Relaxed structures from a DFT study of O on As's site at the Ga core of the Frank partial of vacancy type in GaAs (F-43m)

They can include metastable forms and reference structures, such as a clean host or a free molecule. Learned potentials proposed many of the starting structures, and made any amorphous part.

The defect in the dipole's cell (As307Ga308O, charge +1), relaxed in r2SCAN:
616
Lattice="21.3215 -21.2769 -1.8854 20.0624 21.2769 1.9412 0 0 16.0337" pbc="T T T"
As 28.445 -5.08 -0.057
As 23.968 -11.867 0.048
Ga 26.286 -11.028 0.025
As 26.28 -8.564 0.027
Ga 28.495 -7.525 -0.039
As 33.069 -7.441 0.03
Ga 7.862 -6.645 0.042
Ga 23.937 -4.567 0.046
As 7.912 -4.174 0.031
Ga 30.547 -3.849 -0.014
Ga 10.274 -3.618 -0.032
Ga 3.357 -2.96 0.03
As 24.039 -2.144 0.022
As 3.503 -0.473 0.042
As 19.116 -18.341 0.091
Ga 21.502 -17.577 0.093
As 21.587 -15.114 0.072
Ga 23.944 -14.332 0.059
Ga 16.951 -14.1 0.077
As 16.995 -11.638 0.07
Ga 19.339 -10.955 0.065
Ga 12.424 -10.408 0.076
As 19.358 -8.508 0.063
As 12.437 -7.954 0.089
Ga 21.675 -7.771 0.054
Ga 14.803 -7.392 0.059
Ga 35.28 -6.26 0.053
As 21.654 -5.331 0.059
As 14.832 -4.96 0.062
Ga 17.175 -4.329 0.069
As 35.29 -3.733 0.054
Ga 37.652 -2.85 0.057
As 17.229 -1.911 0.094
Ga 19.539 -1.175 0.078
Ga 12.699 -0.59 0.096
As 37.729 -0.354 0.051
Ga 14.952 2.122 0.218
Ga 29.717 -1.661 0.489
As 12.597 1.743 0.874
Ga 9.468 7.588 1.783
As 27.662 -1.955 1.907
As 7.361 6.194 1.937
As 14.093 7.664 1.924
As 9.528 10.053 1.872
Ga 11.685 11.345 1.91
Ga 27.46 -14.279 2.032
As 27.471 -11.772 2.036
Ga 29.667 -10.575 1.995
As 29.719 -8.094 1.995
Ga 25.136 -7.764 2.037
Ga 31.877 -6.78 2.032
As 25.132 -5.314 2.03
Ga 27.39 -4.382 2.009
As 31.881 -4.264 2.015
As 4.506 -3.841 2.032
Ga 6.893 -3.169 2.034
Ga 34.062 -2.925 2.045
Ga 22.993 -1.257 2.05
As 7.175 -0.653 2.023
As 34.093 -0.296 2.046
Ga 4.818 0.318 2.021
As 23 1.163 2.033
Ga 25.332 1.856 1.97
As 4.973 2.821 2.01
As 32.178 3.503 2.033
Ga 7.378 3.612 2.017
Ga 34.564 4.043 2.026
As 25.321 4.283 1.992
As 18.538 4.521 2.044
Ga 27.649 4.907 2.016
Ga 20.827 5.295 2.024
As 34.658 6.524 2.013
As 27.725 7.34 2.002
As 20.848 7.733 1.992
Ga 30.102 7.854 2.003
Ga 23.165 8.463 1.995
Ga 16.341 8.584 1.963
As 30.12 10.311 1.997
As 23.19 10.908 1.982
As 16.309 11.026 1.951
Ga 25.528 11.593 1.987
Ga 18.617 11.861 1.965
As 25.562 14.042 1.977
As 18.639 14.318 1.956
Ga 20.981 15.095 1.967
As 21.048 17.557 1.959
As 22.687 -18.406 2.102
Ga 17.953 -17.486 2.095
As 25.121 -15.142 2.066
As 18.068 -15.009 2.081
Ga 20.429 -14.276 2.078
As 20.477 -11.813 2.067
As 13.546 -11.333 2.071
Ga 22.812 -11.045 2.056
Ga 15.897 -10.715 2.074
As 22.831 -8.588 2.053
As 15.913 -8.265 2.075
As 8.954 -7.572 2.054
Ga 18.258 -7.624 2.069
Ga 11.303 -6.965 2.064
As 18.275 -5.187 2.076
As 11.317 -4.481 2.07
Ga 20.584 -4.458 2.068
Ga 13.724 -4.112 2.068
As 20.686 -2.024 2.063
As 13.7 -1.716 2.078
Ga 16.075 -1.072 2.087
Ga 38.968 0.456 2.053
Ga 31.933 1.035 2.055
As 16.255 1.319 2.094
Ga 18.523 2.092 2.063
Ga 13.992 5.27 2.128
As 11.565 4.76 2.537
As 12.744 1.507 3.39
As 10.845 6.904 3.66
Ga 12.897 8.291 3.905
As 12.888 10.725 3.924
As 15.15 14.252 3.945
As 19.981 20.874 3.949
Ga 26.271 -11.034 4.043
As 26.272 -8.573 4.043
As 12.443 -7.936 4.045
Ga 28.497 -7.567 4.023
As 33.064 -7.451 4.037
As 28.476 -5.165 4.027
Ga 24.008 -4.548 4.045
Ga 30.55 -3.906 4.019
As 35.277 -3.73 4.049
Ga 3.357 -2.963 4.029
As 24.13 -2.115 4.045
Ga 26.388 -1.206 4
As 3.509 -0.478 4
Ga 1.173 0.396 3.996
As 30.564 0.514 4.047
Ga 35.386 0.526 4.04
As 26.417 1.16 4.037
Ga 21.873 2.009 4.044
Ga 15.042 2.118 4.03
As 8.555 2.618 4.046
As 35.633 3.055 4.033
Ga 3.755 3.655 3.995
As 28.75 4.117 4.042
As 21.923 4.44 4.032
Ga 31.134 4.498 4.043
Ga 24.238 5.146 4.02
Ga 17.434 5.346 4.047
As 31.216 6.948 4.019
Ga 33.581 7.486 4.02
As 24.283 7.583 3.99
As 17.441 7.779 3.988
Ga 26.614 8.261 3.984
Ga 19.74 8.578 3.998
As 26.642 10.696 3.985
As 19.751 11.027 3.976
Ga 29.013 11.244 3.998
Ga 15.133 11.773 3.953
Ga 22.081 11.78 3.986
As 22.123 14.24 3.974
Ga 24.474 14.96 3.983
Ga 17.471 15.127 3.958
As 17.508 17.596 3.951
Ga 19.879 18.396 3.959
As 19.119 -18.342 4.102
Ga 21.504 -17.581 4.107
As 21.586 -15.118 4.085
Ga 23.94 -14.339 4.074
Ga 16.953 -14.1 4.082
As 23.96 -11.874 4.063
As 17.002 -11.636 4.075
Ga 19.347 -10.947 4.072
Ga 12.436 -10.389 4.06
As 19.376 -8.497 4.07
Ga 21.697 -7.754 4.06
Ga 14.806 -7.367 4.085
Ga 7.855 -6.643 4.059
Ga 35.273 -6.258 4.056
As 21.707 -5.309 4.061
As 14.829 -4.93 4.096
Ga 17.177 -4.322 4.081
As 7.896 -4.168 4.063
Ga 37.643 -2.848 4.063
As 17.247 -1.904 4.069
Ga 29.606 -1.69 4.15
Ga 19.563 -1.169 4.059
Ga 12.703 -0.781 4.136
As 37.726 -0.352 4.055
Ga 8.248 0.114 4.147
As 19.571 1.26 4.089
As 15.169 4.511 4.088
Ga 10.263 -3.643 4.176
Ga 11.027 3.103 4.253
As 10.349 -1.223 4.815
Ga 28.631 1.831 4.8
Ga 9.548 7.357 5.779
As 9.578 9.918 5.82
As 7.347 6.16 5.899
As 13.992 7.536 5.94
Ga 11.677 11.325 5.923
Ga 27.493 -14.303 6.048
As 27.484 -11.794 6.036
Ga 29.705 -10.648 5.958
As 29.758 -8.165 6.004
Ga 31.88 -6.779 6.038
Ga 27.397 -4.371 6.047
As 31.879 -4.252 6.046
As 4.47 -3.856 6.042
As 27.752 -1.941 6.046
As 34.145 -0.321 6.049
Ga 4.67 0.339 6.03
Ga 31.969 0.909 6.04
Ga 25.23 1.909 6.04
As 4.955 2.824 5.999
As 32.173 3.436 6.03
Ga 7.377 3.607 6.017
Ga 34.548 4.035 6.034
As 25.355 4.331 6.028
Ga 27.682 5.057 6.025
Ga 20.818 5.281 6.042
As 34.658 6.519 6.026
As 27.715 7.452 6.012
As 20.864 7.722 5.998
Ga 30.108 7.891 6.015
Ga 23.183 8.442 6.003
Ga 16.251 8.517 5.981
As 30.131 10.339 6.007
As 23.196 10.891 5.989
As 16.282 10.981 5.963
Ga 25.534 11.571 5.996
Ga 18.594 11.838 5.975
As 25.561 14.026 5.99
As 18.629 14.302 5.965
Ga 20.973 15.088 5.973
As 21.046 17.552 5.963
As 22.698 -18.406 6.114
Ga 17.951 -17.484 6.101
As 25.139 -15.145 6.075
As 18.066 -15.006 6.09
Ga 20.426 -14.274 6.086
As 20.477 -11.81 6.077
As 13.538 -11.311 6.078
Ga 22.81 -11.04 6.067
Ga 15.898 -10.725 6.079
As 22.835 -8.581 6.064
As 15.92 -8.281 6.076
Ga 25.141 -7.761 6.052
As 8.969 -7.579 6.062
Ga 18.263 -7.624 6.075
Ga 11.352 -7.093 6.077
As 25.144 -5.308 6.054
As 18.287 -5.189 6.077
As 11.403 -4.665 6.084
Ga 20.6 -4.459 6.066
Ga 13.735 -4.007 6.101
Ga 6.835 -3.169 6.064
Ga 34.074 -2.934 6.054
As 20.679 -2.026 6.068
As 13.853 -1.563 6.142
Ga 22.997 -1.262 6.055
Ga 16.203 -1.03 6.088
As 6.926 -0.637 6.083
Ga 38.977 0.454 6.059
As 22.955 1.161 6.051
As 16.062 1.373 6.134
Ga 18.398 2.106 6.08
As 18.515 4.532 6.07
Ga 13.898 5.087 6.074
As 12.1 3.454 6.389
As 10.38 -1.187 7.342
Ga 28.631 1.833 7.273
As 10.69 6.899 7.842
Ga 29.61 -1.692 7.921
Ga 12.826 8.216 7.935
As 12.866 10.679 7.935
Ga 26.283 -11.035 8.047
Ga 28.521 -7.6 8.029
As 7.911 -4.174 8.049
Ga 10.273 -3.618 7.985
Ga 3.357 -2.96 8.046
Ga 8.334 0.211 7.963
Ga 1.171 0.397 8.035
As 30.563 0.515 8.031
As 26.419 1.165 8.043
As 8.586 2.832 8.045
As 35.633 3.052 8.037
Ga 3.774 3.655 8.005
As 28.75 4.124 8.013
As 21.93 4.437 8.044
Ga 31.135 4.5 8.013
Ga 24.243 5.145 8.038
As 31.217 6.951 8.017
Ga 33.578 7.502 8.024
As 24.28 7.583 8.023
As 17.45 7.778 7.98
Ga 26.612 8.259 8.036
Ga 19.746 8.575 7.991
As 26.638 10.692 8.014
As 19.752 11.023 7.98
Ga 29.008 11.242 8.012
Ga 15.109 11.76 7.957
Ga 22.079 11.775 7.987
As 15.137 14.247 7.951
As 22.114 14.233 7.979
Ga 24.461 14.949 7.987
Ga 17.463 15.125 7.963
As 17.505 17.597 7.955
Ga 19.883 18.399 7.965
As 20.006 20.877 7.956
As 19.116 -18.341 8.107
Ga 21.502 -17.578 8.11
As 21.587 -15.115 8.089
Ga 23.943 -14.335 8.076
Ga 16.954 -14.095 8.094
As 23.967 -11.872 8.067
As 17.002 -11.632 8.087
Ga 19.347 -10.946 8.081
Ga 12.425 -10.407 8.095
As 26.281 -8.576 8.053
As 19.374 -8.496 8.079
As 12.439 -7.952 8.106
Ga 21.695 -7.753 8.069
Ga 14.806 -7.39 8.075
As 33.059 -7.438 8.053
Ga 7.862 -6.645 8.061
Ga 35.272 -6.257 8.069
As 21.704 -5.307 8.07
As 28.49 -5.188 8.051
As 14.836 -4.958 8.076
Ga 24.005 -4.546 8.062
Ga 17.179 -4.327 8.079
Ga 30.552 -3.908 8.073
As 35.277 -3.729 8.066
Ga 37.644 -2.85 8.072
As 24.129 -2.112 8.064
As 17.247 -1.908 8.103
Ga 19.563 -1.176 8.082
Ga 26.387 -1.201 8.086
Ga 12.698 -0.589 8.109
As 3.504 -0.473 8.059
As 37.727 -0.354 8.064
Ga 35.387 0.524 8.057
As 19.577 1.254 8.056
Ga 21.877 2.006 8.061
As 15.112 4.527 8.116
Ga 17.39 5.348 8.078
Ga 14.956 2.123 8.231
Ga 10.719 4.387 8.157
As 12.6 1.744 8.881
Ga 9.462 7.6 9.81
As 14.091 7.665 9.938
As 9.514 10.067 9.906
Ga 11.677 11.346 9.93
As 4.505 -3.84 10.049
As 7.176 -0.652 10.04
Ga 4.818 0.318 10.037
Ga 31.935 1.037 10.022
As 4.972 2.822 10.027
As 32.179 3.505 10.026
Ga 7.377 3.614 10.035
Ga 34.565 4.046 10.037
Ga 27.65 4.907 10.04
Ga 20.828 5.294 10.044
As 7.36 6.197 9.956
As 34.66 6.527 10.029
As 27.726 7.34 10.024
As 20.849 7.733 10.009
Ga 30.102 7.854 10.028
Ga 23.165 8.463 10.013
Ga 16.34 8.584 9.977
As 30.121 10.312 10.018
As 23.191 10.908 9.998
As 16.308 11.026 9.964
Ga 25.528 11.593 10.007
Ga 18.616 11.861 9.979
As 25.562 14.042 9.995
As 18.638 14.317 9.97
Ga 20.981 15.095 9.981
As 21.048 17.557 9.974
As 22.686 -18.406 10.119
Ga 17.95 -17.488 10.11
As 25.121 -15.142 10.084
As 18.066 -15.011 10.097
Ga 20.427 -14.277 10.094
Ga 27.459 -14.28 10.053
As 20.476 -11.815 10.085
As 27.47 -11.772 10.06
As 13.54 -11.344 10.088
Ga 22.811 -11.046 10.073
Ga 15.891 -10.721 10.09
Ga 29.667 -10.577 10.051
As 22.83 -8.588 10.071
As 15.91 -8.271 10.09
As 29.718 -8.096 10.082
Ga 25.136 -7.765 10.06
As 8.954 -7.574 10.072
Ga 18.256 -7.627 10.082
Ga 11.302 -6.966 10.08
Ga 31.877 -6.781 10.064
As 25.133 -5.315 10.071
As 18.273 -5.19 10.083
As 11.317 -4.482 10.086
Ga 20.582 -4.46 10.068
Ga 27.391 -4.383 10.062
As 31.881 -4.265 10.081
Ga 13.723 -4.112 10.082
Ga 6.893 -3.168 10.051
Ga 34.062 -2.925 10.066
As 20.685 -2.026 10.077
As 13.699 -1.716 10.089
Ga 22.992 -1.257 10.061
Ga 16.075 -1.073 10.091
As 34.093 -0.295 10.052
Ga 38.968 0.456 10.066
As 22.999 1.162 10.073
As 16.255 1.318 10.107
Ga 25.332 1.857 10.111
Ga 18.523 2.092 10.077
As 25.321 4.283 10.069
As 18.539 4.521 10.059
Ga 13.992 5.271 10.141
As 27.659 -1.955 10.172
As 11.564 4.763 10.55
As 12.742 1.506 11.399
Ga 29.718 -1.659 11.583
As 10.846 6.904 11.677
Ga 12.898 8.291 11.921
As 12.889 10.725 11.939
Ga 3.357 -2.963 12.045
As 3.508 -0.477 12.017
Ga 1.172 0.396 12.012
As 30.587 0.523 12.019
Ga 35.388 0.524 12.046
Ga 15.039 2.116 12.042
As 35.629 3.052 12.047
Ga 3.754 3.655 12.013
As 31.208 6.917 12.036
Ga 33.571 7.473 12.037
As 24.277 7.599 12.017
As 17.439 7.779 12.002
Ga 26.614 8.259 12.007
Ga 19.737 8.58 12.014
As 26.642 10.694 12.005
As 19.75 11.028 11.991
Ga 29.013 11.242 12.018
Ga 15.133 11.773 11.967
Ga 22.078 11.785 11.999
As 22.122 14.243 11.989
As 15.15 14.251 11.958
Ga 24.474 14.962 12
Ga 17.471 15.127 11.972
As 17.508 17.596 11.962
Ga 19.879 18.396 11.973
As 19.981 20.873 11.964
As 19.117 -18.342 12.118
Ga 21.503 -17.581 12.123
As 21.586 -15.117 12.101
Ga 23.941 -14.337 12.091
Ga 16.941 -14.115 12.099
As 23.961 -11.87 12.081
As 16.99 -11.651 12.091
Ga 19.335 -10.961 12.088
Ga 26.273 -11.028 12.064
Ga 12.43 -10.398 12.076
As 26.272 -8.561 12.069
As 19.357 -8.513 12.085
As 12.439 -7.943 12.061
Ga 21.676 -7.775 12.074
Ga 28.473 -7.492 12.092
As 33.074 -7.454 12.06
Ga 14.801 -7.373 12.1
Ga 7.855 -6.641 12.076
Ga 35.282 -6.262 12.072
As 21.656 -5.335 12.072
As 28.434 -5.058 12.135
As 14.823 -4.936 12.109
Ga 23.94 -4.571 12.061
Ga 17.171 -4.327 12.09
As 7.897 -4.167 12.08
Ga 30.545 -3.842 12.105
As 35.29 -3.734 12.062
Ga 37.651 -2.849 12.077
As 24.037 -2.147 12.087
As 17.229 -1.908 12.078
Ga 19.539 -1.169 12.063
Ga 12.704 -0.78 12.15
As 37.728 -0.353 12.068
As 26.433 0.982 12.147
As 19.558 1.259 12.108
Ga 21.859 2.007 12.073
As 8.555 2.618 12.061
As 28.736 4.075 12.057
As 21.916 4.44 12.055
As 15.168 4.51 12.101
Ga 31.124 4.457 12.059
Ga 24.226 5.168 12.06
Ga 17.431 5.346 12.061
Ga 10.263 -3.643 12.193
Ga 8.248 0.114 12.164
Ga 11.027 3.103 12.263
Ga 26.332 -1.432 12.353
As 10.35 -1.223 12.832
Ga 28.629 1.786 12.819
Ga 9.554 7.344 13.802
As 7.349 6.156 13.917
As 9.591 9.903 13.852
Ga 11.685 11.322 13.944
Ga 29.705 -10.642 13.974
As 29.766 -8.152 14.021
Ga 4.67 0.339 14.047
As 4.956 2.823 14.016
As 32.157 3.377 14.047
Ga 7.378 3.604 14.034
As 25.347 4.315 14.045
Ga 27.677 5.03 14.042
As 34.645 6.499 14.043
As 27.713 7.43 14.029
As 13.993 7.532 13.955
As 20.859 7.726 14.015
Ga 30.105 7.871 14.032
Ga 16.252 8.516 13.997
Ga 23.173 8.462 14.019
As 30.128 10.324 14.024
As 23.191 10.906 14.006
As 16.284 10.98 13.978
Ga 25.533 11.574 14.013
Ga 18.595 11.839 13.991
As 25.56 14.029 14.007
As 18.629 14.302 13.98
Ga 20.973 15.089 13.989
As 21.046 17.553 13.979
As 22.698 -18.405 14.131
Ga 17.947 -17.488 14.119
As 25.139 -15.143 14.092
As 18.062 -15.011 14.106
Ga 20.422 -14.278 14.102
Ga 27.495 -14.304 14.064
As 20.47 -11.816 14.094
As 27.487 -11.792 14.053
As 13.528 -11.326 14.094
Ga 22.803 -11.046 14.084
Ga 15.888 -10.737 14.095
As 22.816 -8.589 14.081
As 15.907 -8.293 14.093
Ga 25.121 -7.771 14.068
As 8.968 -7.581 14.077
Ga 18.249 -7.637 14.091
Ga 11.351 -7.095 14.093
Ga 31.891 -6.765 14.055
As 25.067 -5.321 14.071
As 18.261 -5.202 14.094
As 11.403 -4.667 14.1
Ga 20.568 -4.472 14.082
Ga 27.213 -4.172 14.063
As 31.912 -4.243 14.062
Ga 13.735 -4.01 14.117
As 4.469 -3.855 14.058
Ga 6.835 -3.169 14.081
Ga 34.105 -2.937 14.071
O 26.947 -2.224 14.063
As 20.606 -2.038 14.085
Ga 22.902 -1.281 14.072
Ga 16.198 -1.031 14.104
As 6.926 -0.637 14.1
As 34.172 -0.341 14.065
Ga 38.976 0.454 14.076
Ga 31.977 0.823 14.056
As 22.945 1.148 14.068
Ga 25.23 1.891 14.056
Ga 18.384 2.107 14.097
Ga 34.529 4.012 14.051
As 18.507 4.532 14.086
Ga 13.898 5.083 14.089
Ga 20.808 5.284 14.059
As 13.849 -1.565 14.159
As 16.051 1.372 14.15
As 12.105 3.445 14.399
Ga 28.629 1.789 15.287
As 10.38 -1.187 15.359
Ga 26.331 -1.427 15.767
As 10.702 6.879 15.858
Ga 8.334 0.208 15.98
As 26.434 0.986 15.966
Ga 3.775 3.655 16.022
As 28.735 4.082 16.032
Ga 31.124 4.458 16.031
Ga 24.231 5.167 16.031
As 31.207 6.918 16.032
Ga 33.566 7.485 16.039
As 24.274 7.598 16.03
As 17.448 7.778 15.998
Ga 12.831 8.21 15.952
Ga 26.612 8.256 16.047
Ga 19.744 8.577 16.009
As 12.875 10.673 15.951
As 26.638 10.69 16.027
As 19.751 11.025 15.997
Ga 29.007 11.24 16.026
Ga 15.115 11.758 15.974
Ga 22.077 11.78 16.007
As 15.145 14.246 15.968
As 22.112 14.236 15.997
Ga 24.461 14.951 16.004
Ga 17.468 15.125 15.981
As 17.51 17.598 15.972
Ga 19.886 18.399 15.982
As 20.005 20.877 15.973
Ga 1.17 0.398 16.052
As 30.585 0.523 16.09
Ga 35.388 0.522 16.085
As 19.564 1.254 16.071
Ga 21.863 2.005 16.066
As 8.587 2.827 16.062
As 35.628 3.048 16.057
As 21.924 4.438 16.056
As 15.109 4.526 16.135
Ga 17.387 5.348 16.097
Ga 10.728 4.367 16.176
